DFT results

GeHfNiSiZr (Cm, No. 8) by AM05 (remark: doubtful: it includes the strain energy of another functional's geometry) => energy of mixing from Hf2NiGeSi and Zr2NiGeSi in the C2/m structure 0.592 meV/atom